NbCoTe2 in Cmce, #64, 2D sheet, thickness of 2 layers by HSE06+D3(BJ) => mean density of states in a window of roughly ±0.2 eV centred on E_F 0.317 states/eV per atom
Ba2CdBi2 in Cmc21, #36 by HSE06 => calculated E_g^dir 0.450 eV
Mo4BSi in P4/mcc, #124 by HSE12s => mean density of states in a window of roughly ±0.4 eV centred on E_F 0.557 states/eV per atom
NbTe2 in P63/mmc, sheet, 1 layer by rev-vdW-DF2 => mean density of states in a window of roughly ±0.2 eV centred on E_F 0.782 states/eV per atom